When sulfur at the oxygen position (S_O) in ζ-Nb2O5 (on the 8f site with 2 Nb neighbours at a mean 1.94 Å) is calculated with r2SCAN with HSE06 band edges (remark: an unsure finite-size correction; the host's gap is unsure), the transition level above valence band (+6/+4) is 2.39 eV and the transition level below conduction band (+6/+4) is 1.67 eV. When Co_Mo+V_S defect complex in free-standing 2H-MoS2 single layer is calculated with rev-vdW-DF2 (remark: such values missed their lab check), the transition level above valence band (+1/0) is 0.30 eV, the transition level below conduction band (+1/0) is 1.42 eV, the transition level relative to the vacuum level (+1/0) is -5.86 eV, the transition level above valence band (0/-1) is 1.40 eV, the transition level below conduction band (0/-1) is 0.32 eV and the transition level relative to the vacuum level (0/-1) is -4.76 eV. When GaP (F-43m) is measured, the defect level above the valence band is 1.12 eV (for Cr, acceptor (-/0), substitutional on cation site). When GaP (zincblende, F-43m) is measured, the defect level below the conduction band is 1.2 eV (for Cr, deep acceptor). When chromium at the gallium position (Cr_Ga) in GaP is calculated with DD-RSH-CAM (remark: less sure for a partly filled d or f shell; this method missed its lab check), the transition level above valence band (0/-1) is 0.88 eV and the transition level below conduction band (0/-1) is 1.43 eV. We ran HSE06 on ruthenium in an interstitial position (Ru_i) in hexagonal La2O3 (space group P-3m1, trigonal) (remark: a lower state may be missing; less sure for a partly filled d or f shell; r2SCAN misplaces the host's 4f levels; the host's gap may be too narrow; this method missed its lab check) and found that its transition level above valence band (+4/+3) is 1.13 eV, its transition level below conduction band (+4/+3) is 4.14 eV, its transition level above valence band (+3/+2) is 1.63 eV, its transition level below conduction band (+3/+2) is 3.64 eV, its transition level above valence band (+2/+1) is 3.39 eV and its transition level below conduction band (+2/+1) is 1.88 eV. We ran HSE06 + a hydrogenic model with r2SCAN's band mass on interstitial Cu in alpha-Ga2O3 (space group R-3c) (remark: a lower state may be missing; less sure for a partly filled d or f shell; the host's gap may be too narrow; this method missed its lab check) and found that its transition level above valence band (+1/0) is 4.62 eV and its transition level below conduction band (+1/0) is 0.02 eV. When lithium at the carbon position (Li_C) in 3C-SiC (space group F-43m, cubic) is calculated with r2SCAN with HSE06 band edges, the transition level above valence band (+2/+1) is 1.63 eV and the transition level below conduction band (+2/+1) is 0.59 eV. When molybdenum at the gallium position (Mo_Ga) in ordered Ga0.125Al0.875N (space group Cm, monoclinic) (an ordered alloy) is calculated with HSE06 (remark: less sure for a partly filled d or f shell; the host's gap may be too narrow), the transition level above valence band (+3/+2) is 0.96 eV, the transition level below conduction band (+3/+2) is 4.27 eV, the transition level above valence band (+2/+1) is 1.56 eV, the transition level below conduction band (+2/+1) is 3.67 eV, the transition level above valence band (+1/0) is 3.74 eV and the transition level below conduction band (+1/0) is 1.49 eV. We ran dielectric-dependent range-separated hybrid r2SCAN on Zn on Ge's site in free-standing monolayer GeS (puckered) (remark: the defect holds the carrier little better than the perfect sheet does; an unsure charge correction; a charge is only barely stable; such values missed their lab check) and found that its transition level above valence band (-1/-2) is 3.23 eV, its transition level below conduction band (-1/-2) is 0.23 eV and its transition level relative to the vacuum level (-1/-2) is -2.91 eV.